potassium cobalt chloride (K$_2$CoCl$_4$) [P2$_1$/c, #14] by r²SCAN+U+rVV10 (remark: Some of its fitted couplings may be false, so none of these values can be relied on) → mean Co spin moment together with the spin it induces in its surroundings 3 μB
vanadium bromide (VBr$_3$) [C2/c, #15] by r²SCAN+U+rVV10 → mean V spin moment together with the spin it induces in its surroundings 2 μB